{"formula": "m-zirconium(IV) oxide", "case": "substitutional manganese on the zirconium site (Mn_Zr), charge -1, spin 2, about C1 symmetry, nucleus: O with 1 Mn at 1.93 Å and 2 Zr at 2.06 Å, 1.93 Å from the atom with the most spin", "xc": "HSE06", "isotropic ¹⁷O hyperfine coupling a [MHz]": -0.11, "axial ¹⁷O hyperfine coupling b (A∥ = a + 2b) [MHz]": 2.17, "quadrupole coupling eQVzz/h of ¹⁷O [MHz]": -2.87, "field-gradient asymmetry η": 0.44, "net spin on the atom (in its Voronoi cell) [electrons]": -0.016, "net s spin on the atom (in its PAW sphere) [electrons]": -0.001}
{"formula": "MgO", "sg": "Fm-3m", "case": "B on Mg's site next to Li on Mg's site, charge +1, spin 1/2, about Cs symmetry, nucleus: O with 6 Mg at 2.09 to 2.13 Å, 2.94 Å from the atom with the most spin, mean of 2 alike", "xc": "DD-PBE0 on HSE06 geometries", "remark": "HSE06, which gave the structure, may spread the hole too far", "isotropic ¹⁷O hyperfine coupling a [MHz]": -2.21, "axial ¹⁷O hyperfine coupling b (A∥ = a + 2b) [MHz]": -4.24, "quadrupole coupling eQVzz/h of ¹⁷O [MHz]": -0.65, "net spin on the atom (in its Voronoi cell) [electrons]": 0.022}
{"formula": "monoclinic hafnium(IV) oxide", "case": "niobium–barium defect pair (Nb_Hf–Ba_Hf), charge 0, spin 1/2, about C1 symmetry, nucleus: O with 2 Hf at 2.00 to 2.06 Å, 1 O at 2.04 Å and 1 Ba at 2.45 Å, 2.04 Å from the atom with the most spin", "xc": "PBEsol on HSE06 geometries", "remark": "this charge is never the stable one", "isotropic ¹⁷O hyperfine coupling a [MHz]": -46.3, "axial ¹⁷O hyperfine coupling b (A∥ = a + 2b) [MHz]": -64.6, "quadrupole coupling eQVzz/h of ¹⁷O [MHz]": -5.46, "net spin on the atom (in its Voronoi cell) [electrons]": 0.396}
{"formula": "α-aluminum(III) oxide", "sg": "R-3c, No. 167", "case": "vacancy–carbon defect pair (V_Al–C_Al), charge +1, spin 3/2, about C1 symmetry, nucleus: O with 3 Al at 1.87 to 1.94 Å, 9.38 Å from the atom with the most spin, mean of 2 alike", "xc": "HSE06", "remark": "a state with opposed spins is lower; the ground state is unsure", "isotropic ¹⁷O hyperfine coupling a [MHz]": -16.3, "axial ¹⁷O hyperfine coupling b (A∥ = a + 2b) [MHz]": -40.3, "quadrupole coupling eQVzz/h of ¹⁷O [MHz]": -13.1, "field-gradient asymmetry η": 0.20, "net spin on the atom (in its Voronoi cell) [electrons]": 0.779, "net s spin on the atom (in its PAW sphere) [electrons]": 0.012}
{"formula": "anatase titanium(IV) oxide", "case": "substitutional bismuth on the titanium site (Bi_Ti), charge 0, spin 1/2, about D2d symmetry, nucleus: O with 2 Ti at 1.89 to 1.96 Å and 1 Bi at 2.11 Å, 2.11 Å from the atom with the most spin, mean of 4 alike", "xc": "HSE06", "remark": "this charge is never the stable one", "isotropic ¹⁷O hyperfine coupling a [MHz]": -61.1, "axial ¹⁷O hyperfine coupling b (A∥ = a + 2b) [MHz]": -13.3, "quadrupole coupling eQVzz/h of ¹⁷O [MHz]": -3.50, "field-gradient asymmetry η": 0.34, "net spin on the atom (in its Voronoi cell) [electrons]": 0.081, "net s spin on the atom (in its PAW sphere) [electrons]": 0.007}
{"formula": "tetragonal rutile tin(IV) oxide", "case": "substitutional gold on the tin site (Au_Sn), charge -1, spin 1, about D2h symmetry, nucleus: O with 2 Sn at 2.02 Å and 1 Au at 2.16 Å, 2.16 Å from the atom with the most spin, mean of 4 alike", "xc": "r2SCAN on HSE06 geometries", "remark": "the ground state is unsure; in a test radical the isotropic part was over 25% off the all-electron value", "isotropic ¹⁷O hyperfine coupling a [MHz]": -50.5, "axial ¹⁷O hyperfine coupling b (A∥ = a + 2b) [MHz]": -12.8}
{"formula": "HfZrO4", "sg": "Pc", "case": "Y on Zr's site next to Y on Zr's site, polar orthorhombic phase, Hf and Zr in alternate (001) planes, charge -1, spin 1/2, about C1 symmetry, nucleus: O with 2 Hf at 2.10 to 2.17 Å, 1 O at 2.38 Å and 1 Y at 2.40 Å, with the most spin", "xc": "r2SCAN on HSE06 geometries", "remark": "this charge is never the stable one; in a test radical the isotropic part was over 25% off the all-electron value", "isotropic ¹⁷O hyperfine coupling a [MHz]": -79.1, "axial ¹⁷O hyperfine coupling b (A∥ = a + 2b) [MHz]": -92.2}
{"formula": "α-quartz germanium(IV) oxide", "sg": "P3121, No. 152", "case": "aluminum–aluminum defect pair (Al_Ge–Al_Ge), charge -1, spin 1/2, about C1 symmetry, nucleus: O with 1 Ge at 1.70 Å and 1 Al at 1.72 Å, 2.88 Å from the atom with the most spin", "xc": "HSE06", "isotropic ¹⁷O hyperfine coupling a [MHz]": -0.47, "axial ¹⁷O hyperfine coupling b (A∥ = a + 2b) [MHz]": -5.13, "quadrupole coupling eQVzz/h of ¹⁷O [MHz]": -6.17, "field-gradient asymmetry η": 0.35, "net spin on the atom (in its Voronoi cell) [electrons]": 0.027, "net p spin on the atom (in its PAW sphere) [electrons]": 0.025}
{"formula": "wurtzite ZnO", "sg": "P63mc", "case": "N on O's site next to Na on Zn's site, charge +2, spin 1, about C1 symmetry, nucleus: O with 4 Zn at 1.93 to 1.98 Å, 2.99 Å from the atom with the most spin", "xc": "r2SCAN on HSE06 geometries", "remark": "in a test radical the isotropic part was over 25% off the all-electron value", "isotropic ¹⁷O hyperfine coupling a [MHz]": -3.64, "axial ¹⁷O hyperfine coupling b (A∥ = a + 2b) [MHz]": -1.62}